We ran transition-state theory on rev-vdW-DF2//r2SCAN+rVV10 on trichloro(cyclopentadienyl)hafnium adsorbed on a full inhibitor layer of butanethiol (bound by BuSH → C4H9S* + ½ H2; 5.7 per nm²), less one molecule per cell, on Ru (0001), bare (1.57 nm² cell, gas at 10 Pa) (remark: not checked against measurements; with estimated vibrations) and found that its log10 of the equilibrium fractional coverage by the intact molecule, ignoring reactions (250 °C) is -10.3.
When MoO2Br2 adsorbed on amorphous TiO2 film surface with an areal OH density of 4.1/nm² (1.46 nm² cell, gas at 10 Pa) is calculated with transition-state theory on r2SCAN+rVV10 (remark: not checked against measurements; one patch of a glass that a learned potential made), the log10 of the equilibrium fractional coverage by the intact molecule, ignoring reactions (250 °C) is -2.0.
We ran transition-state theory on ωB97M-V//r2SCAN+rVV10 on HfCl4 adsorbed on a full inhibitor layer of ethanol (bound by EtOH + OH* → C2H5O* + H2O; 5.9 per nm²), less one molecule per cell, on amorphous HfO2 film surface with an areal OH density of 6.7/nm² (1.19 nm² cell, gas at 10 Pa) (remark: not checked against measurements; it binds more strongly between the inhibitors; one patch of a glass that a learned potential made; rates may be too high at low temperature; with estimated vibrations) and found that its log10 of the equilibrium fractional coverage by the intact molecule, ignoring reactions (250 °C) is -7.0.
We ran transition-state theory on rev-vdW-DF2//r2SCAN+rVV10 on MoO2Cl2 adsorbed on a full inhibitor layer of trichloro(propyl)silane (bound by Si(nPr)Cl3 → SiC3H7Cl2* + Cl*; 1.7 per nm²), less one molecule per cell, on clean TiN(100) surface (1.78 nm² cell, gas at 10 Pa) (remark: not checked against measurements; its electronic state is in doubt; with estimated vibrations) and found that its log10 of the equilibrium fractional coverage by the intact molecule, ignoring reactions (400 °C) is 0.0.